[HSE06] ScSn2TaO6 (Fm-3m): onset of strong absorption (10 per μm) = 3.320 eV, reflectance at 589 nm = 21.05 %, refractive index at 589 nm = 2.696, extinction coefficient at 589 nm = 0.000, refractive index at 193 nm = 2.397, extinction coefficient at 193 nm = 2.215
[LDA] Ga2SeSTe (Cc), applied [010]–[001] shear of +3%: onset of strong absorption (10 per μm) = 2.353 eV, reflectance at 589 nm = 29.80 %, refractive index at 589 nm = 3.375, extinction coefficient at 589 nm = 0.299, refractive index at 193 nm = 1.763, extinction coefficient at 193 nm = 1.980
[PBE0-1/3] La7YO12 (Pm), at 3 GPa: onset of strong absorption (10 per μm) = 6.578 eV, reflectance at 589 nm = 11.26 %, refractive index at 589 nm = 2.010, extinction coefficient at 589 nm = 0.000, refractive index at 193 nm = 2.490, extinction coefficient at 193 nm = 0.108
[HSE06] Zn5HgSiO8 (Immm): onset of strong absorption (10 per μm) = 4.082 eV, reflectance at 589 nm = 12.39 %, refractive index at 589 nm = 2.087, extinction coefficient at 589 nm = 0.007, refractive index at 193 nm = 1.942, extinction coefficient at 193 nm = 0.596
[optPBE-vdW] Ca3In3Sn2VO14 (P321): onset of strong absorption (10 per μm) = 1.893 eV, reflectance at 589 nm = 18.69 %, refractive index at 589 nm = 2.406, refractive index at 193 nm = 1.837, extinction coefficient at 193 nm = 0.646
[HSE06] MoO3-II (P21/m): onset of strong absorption (10 per μm) = 4.329 eV, reflectance at 589 nm = 17.35 %, refractive index at 589 nm = 2.428, extinction coefficient at 589 nm = 0.000, refractive index at 193 nm = 1.841, extinction coefficient at 193 nm = 1.786 [experiment: MoO3 (Pnma): refractive index = 2.3]
[HSE06] orthorhombic AgCNS: onset of strong absorption (10 per μm) = 5.060 eV, reflectance at 589 nm = 9.335 %, refractive index at 589 nm = 1.880, extinction coefficient at 589 nm = 0.000, refractive index at 193 nm = 2.431, extinction coefficient at 193 nm = 1.193
[HSE06] CaSiF6 (R-3), -1% strain applied along the [0001] axis: onset of strong absorption (10 per μm) = 10.99 eV, reflectance at 589 nm = 1.689 %, refractive index at 589 nm = 1.299, extinction coefficient at 589 nm = 0.000, refractive index at 193 nm = 1.335, extinction coefficient at 193 nm = 0.000
[PBEsol] zircon-type LuPO4: onset of strong absorption (10 per μm) = 6.663 eV, reflectance at 589 nm = 9.714 %, refractive index at 589 nm = 1.906, extinction coefficient at 589 nm = 0.000, refractive index at 193 nm = 2.463, extinction coefficient at 193 nm = 0.006 [experiment: refractive index = 1.855 (at 589 nm, along c)]
[PBEsol] KCO2H (Cmcm), biaxially strained by +2% in the (100) plane, cell otherwise fixed: onset of strong absorption (10 per μm) = 5.583 eV, reflectance at 589 nm = 5.334 %, refractive index at 589 nm = 1.601, extinction coefficient at 589 nm = 0.000, refractive index at 193 nm = 1.498, extinction coefficient at 193 nm = 0.670
[HSE06] K2CuAgHf2Se6 (Amm2): onset of strong absorption (10 per μm) = 2.608 eV, reflectance at 589 nm = 26.55 %, refractive index at 589 nm = 3.113, extinction coefficient at 589 nm = 0.189, refractive index at 193 nm = 2.335, extinction coefficient at 193 nm = 1.619
[PBEsol] reidite (ZrSiO4) (I4_1/a), 16 GPa: onset of strong absorption (10 per μm) = 4.676 eV, reflectance at 589 nm = 14.00 %, refractive index at 589 nm = 2.196, extinction coefficient at 589 nm = 0.000, refractive index at 193 nm = 2.697, extinction coefficient at 193 nm = 0.575 [experiment: ZrSiO4 (phase not stated) at ambient pressure: refractive index = 1.94 (average index)]
[HSE06] MgZnGeO4 (Cm), keeping the MgZnHfO4 lattice (remark: doubtful: a control may not isolate what it is meant to, or may not be quite as described): onset of strong absorption (10 per μm) = 4.198 eV, reflectance at 589 nm = 9.180 %, refractive index at 589 nm = 1.869, extinction coefficient at 589 nm = 0.000, refractive index at 193 nm = 2.035, extinction coefficient at 193 nm = 0.314
[HSE06] RbNiO6I (P312), 6 GPa: onset of strong absorption (10 per μm) = 3.453 eV, reflectance at 589 nm = 12.98 %, refractive index at 589 nm = 2.127
[mBJ] Sn3P4 (P-43m), biaxially strained by +1.6% in the (111) plane, cell otherwise fixed: onset of strong absorption (10 per μm) = 1.845 eV, reflectance at 589 nm = 38.55 %, refractive index at 589 nm = 4.078, extinction coefficient at 589 nm = 0.871, refractive index at 193 nm = 1.207, extinction coefficient at 193 nm = 2.488
[PBEsol] NaZrPO5 (C2/c), +2.4% biaxial strain parallel to (001): onset of strong absorption (10 per μm) = 4.655 eV, reflectance at 589 nm = 9.890 %, refractive index at 589 nm = 1.917, extinction coefficient at 589 nm = 0.000, refractive index at 193 nm = 1.689, extinction coefficient at 193 nm = 0.662
[rev-vdW-DF2] TiZr2S5Se (Cm), biaxially strained by -2.25% in the (001) plane, cell otherwise fixed: onset of strong absorption (10 per μm) = 1.112 eV, reflectance at 589 nm = 44.15 %, refractive index at 589 nm = 3.360, extinction coefficient at 589 nm = 2.249, refractive index at 193 nm = 1.672, extinction coefficient at 193 nm = 2.011
[r2SCAN0] BaCa3O12 (C2): onset of strong absorption (10 per μm) = 6.503 eV, reflectance at 589 nm = 6.165 %, refractive index at 589 nm = 1.661, extinction coefficient at 589 nm = 0.000, refractive index at 193 nm = 1.921, extinction coefficient at 193 nm = 0.131
[HSE06] Mg2Pb3S3Se2 (R-3m): onset of strong absorption (10 per μm) = 2.705 eV, reflectance at 589 nm = 32.39 %, refractive index at 589 nm = 3.641, extinction coefficient at 589 nm = 0.043, refractive index at 193 nm = 1.173, extinction coefficient at 193 nm = 1.731
[HSE06] Ga2AlN2P (Imm2): onset of strong absorption (10 per μm) = 3.872 eV, reflectance at 589 nm = 20.45 %, refractive index at 589 nm = 2.651, extinction coefficient at 589 nm = 0.020, refractive index at 193 nm = 2.938, extinction coefficient at 193 nm = 1.895
[PBE0] double perovskite Ba2MgMoO6: onset of strong absorption (10 per μm) = 4.800 eV, reflectance at 589 nm = 13.54 %, refractive index at 589 nm = 2.165, extinction coefficient at 589 nm = 0.000, refractive index at 193 nm = 1.735, extinction coefficient at 193 nm = 1.134
[GW (G0W0@r2SCAN)] Pb5HgS3Te3 (P3m1): onset of strong absorption (10 per μm) = 1.281 eV, reflectance at 589 nm = 50.67 %, refractive index at 589 nm = 5.046, extinction coefficient at 589 nm = 2.090, refractive index at 193 nm = 1.204, extinction coefficient at 193 nm = 1.570
[PBEsol] BaAgPO4 (P-42c): onset of strong absorption (10 per μm) = 5.453 eV, reflectance at 589 nm = 8.085 %, refractive index at 589 nm = 1.795, extinction coefficient at 589 nm = 0.000, refractive index at 193 nm = 2.136, extinction coefficient at 193 nm = 0.586
[PBEsol] cubic Bi2Sn2O7, +2% strain applied along the [110] axis: onset of strong absorption (10 per μm) = 3.426 eV, reflectance at 589 nm = 20.66 %, refractive index at 589 nm = 2.667, extinction coefficient at 589 nm = 0.000, refractive index at 193 nm = 1.619, extinction coefficient at 193 nm = 1.844